Simulation summary

Al₂Cu₃PdZr₂ (P3m1) by MACE-MPA-0 (machine-learned potential) -> bulk modulus 130 GPa
Nb2MoNi (Fm-3m) by PET-OMat-S (machine-learned potential) -> longitudinal speed of sound in a polycrystal 5.300 km/s, transverse speed of sound in a polycrystal 2.377 km/s, elastic Debye temperature 317.5 K
C₂NbSi (P6₃mc) by PBEsol -> computed band gap 0.00 eV
Sr2SnH8 (C2/m) by PBEsol -> mean electron effective mass 0.86 electron masses
BrErS (Pmmn) by PET-OMat-S+D3(BJ) (machine-learned potential) -> lowest optical phonon at the zone centre (negative if imaginary) 44.50 cm⁻¹
CMg₂NTi₄ (P3̄m1) by PBEsol -> computed band gap 0.00 eV
CaBiF6 (C2/m) by rev-vdW-DF2 -> formation energy -2.78 eV per atom
AgAlSc₄Se₈ (P4̄2m), +1.2% strain applied along the [100] axis by LDA -> hole mass (harmonic mean over directions) 1.194 m_e
FeGe₂MnZr (I4̄m2) by PBEsol -> net magnetic moment 0.73 μB per atom
Ge₄NbNi₄W₃ (Pm), under biaxial strain of +0.75% in the (001) plane by PBEsol -> density of states within about 0.4 eV of the Fermi level 0.480 states/eV per atom, energy relative to the unstrained cell 1.544 meV/atom, mean in-plane stress, positive in tension 2.512 GPa
Rh₄ScZnZr₂ (R3̄m), under biaxial strain of -3% in the (112̄0) plane by r2SCAN -> volume 15.9 Å³ per atom
Lu₃Si (Pm3̄m) by LDA -> density of states within about 0.4 eV of the Fermi level 0.974 states/eV per atom
AuS₂Sr (C2/m) by PBEsol -> mean electron effective mass 0.22 electron masses
Ag₂Pt₅Zr (I4/mmm), same cell size and shape as ZrPt₅Cu₂ by r2SCAN -> mean distance to the nearest neighbour 2.716 Å, mean distance from the Ag site to its 12 nearest neighbours 2.769 Å
C₁₀H₁₀Cl₂ZnN₆O₂ (P1̄) by rVV10 (remark: doubtful) -> hole mass (harmonic mean over directions) 1.726 m_e
Cr₃Ge (Fm3̄m) by LDA (VWN) -> density of states within about 0.2 eV of the Fermi level 1.077 states/eV per atom, mean Fermi velocity 2.599 10⁵ m/s, spin polarisation near the Fermi level -1.62 %, largest spin moment on one atom 0.357 μB